Computed values

* am-InGaZnO4, O atom (neighbours Ga at 1.90 Å (which has 5 O), Ga at 1.91 Å (5 O), In at 2.16 Å (6 O), In at 2.26 Å (6 O)), defect-free, quenched sample 8: HSE06 ΔSCF on r2SCAN geometries (remark: not checked against measurements; a learned potential made the glass) core-level O 1s binding-energy shift (relative to its element's mean in the defect-free film) 0.03 eV
* amorphous SiO2 with 4.1 OH per nm², reaction C2H5O* + H2 → EtOH + H* at a full inhibitor layer of ethanol (bound by EtOH + OH* → C2H5O* + H2O; 3.4 per nm²), 1.45 nm² cell, gas at 10 Pa: transition-state theory on HSE06-D3(BJ)//r2SCAN+rVV10 (remark: r2SCAN+rVV10 missed its lab check on layers' densities and losses; one patch of a glass that a learned potential made; the saddle covers only part of the step; the slab has a lower form) Arrhenius activation energy of the reaction from the adsorbed state (250 °C) 2.23 eV, log10 of the rate constant of the reaction from the adsorbed state in s⁻¹ (250 °C) -11.4, log10 of the reverse rate constant in s⁻¹ (250 °C) -0.2, log10 of the reaction probability per collision (250 °C) -23.4